Calculated properties

1. ZnSnO3 [C2/m], (001) facet, 15.3 Å thick film: PBE mean nearest-neighbour distance 1.992 Å, extent of the slab's atomic coordinates along the surface normal 14.47 Å, minimum distance between any two atoms 1.897 Å
2. β-Ge3N4 [P6_3/m], (0001) facet, 4.6 Å thick film: HSE06@PBE VBM depth below vacuum 6.91 eV
3. Mo3Al [Immm], (010) surface, 6.6 Å film: PBEsol specific surface energy 2.70 J/m^2
4. BiSbSTe2, neutral Sb-on-Te antisite (next to 2 Bi and 1 Sb) in a sheet, supercell size: 20 atoms: optB88-vdW (remark: doubtful) work function 5.41 eV
5. Ag3Au, (111) slab, thickness ~7 Å, Cd replacing the outermost Ag atoms: PBEsol work function 4.28 eV
6. cubic KBH4 [F-43m], (110) facet, 11.9 Å thick film: RPBE+D3 electron affinity 1.31 eV
7. rutile TiO2 [P4_2/mnm], (100) facet, 9.2 Å thick film: rSCAN calculated minimum vertical band gap 2.759 eV [measured: bulk TiO2 (rutile, P42/mnm): smallest direct gap 3.2 eV]
8. Cd2HgS2Se [P3m1], (11-20) facet, 8.5 Å thick film: HSE06@PBE electron affinity 4.42 eV
9. InGaN2 [Pmn2_1], (100) facet, 6.8 Å thick film: PBE VBM depth below vacuum 5.50 eV
10. NaBiTe2 [R-3m], (11-20) facet, 9.0 Å thick film: PBEsol (remark: doubtful: it includes the strain energy of another functional's geometry) specific surface energy 0.35 J/m^2
11. VF2 [P4_2/mnm], (001) facet, 6.6 Å thick film: PBE work function 2.61 eV
12. Fe5Co2 [C2/m], (110) surface, 3.8 Å film: PBEsol spin polarization near the Fermi level -65.38 %, largest single-site spin moment (m_max) 2.749 μB
13. InGaAlSb3 [P3m1], neutral Sb vacancy (next to 1 Al and 3 In), 24-atom cell: HSE06 (remark: doubtful) total spin moment per cell 0.499 μB, largest single-site spin moment (m_max) 0.043 μB
14. NbNiSi [P4_2/mmc], (101) facet, 6.6 Å thick film: AM05 density of states within about 0.2 eV of the Fermi energy 1.048 states/eV per atom
15. Bi2Sb2S3Te3 [Cm], neutral S-site vacancy (site 1 of 3), 30-atom supercell, referenced to the pure elements: rev-vdW-DF2 defect formation enthalpy ΔH_f 1.97 eV
16. ferroelectric LiNbO3 [R3c], neutral Li-on-Nb antisite, 40-atom cell: PBEsol calculated width of the largest electronic gap close to E_F 2.667 eV, calculated occupied-unoccupied gap 0.000 eV [measured: undoped LiNbO3 (trigonal, R3c): band gap 4.0 eV]